{"compound": "AuHfN", "space_group": "R-3m, No. 166", "system": "Ag dopant on an Au site (Ag_Au), 1 in 8", "method": "vdW-DF2", "substitution energy [eV]": 0.7}
{"compound": "Nb4O5", "space_group": "P42/nmc, No. 137", "system": "Cu dopant on a Nb site (Cu_Nb), 1 in 16", "method": "GGA-PBEsol", "substitution energy [eV]": 3.4}